Calculated properties

amorphous InGaZnO4, O atom (bonded to 1 In and 2 Ga; to 1 In and 3 Ga without the defect; 2.52 Å from the defect) at an O vacancy (charge +2; the missing O was bonded to 2 In and 1 Ga; nearest metals Ga at 2.4 Å, In at 2.5 Å, In at 2.5 Å, Ga at 3.0 Å and Zn at 3.1 Å) by r²SCAN (remark: such values missed their lab check; a learned potential made the glass) → oxygen-17 quadrupolar coupling C_Q 3.72 MHz, quadrupolar asymmetry parameter η_Q 0.61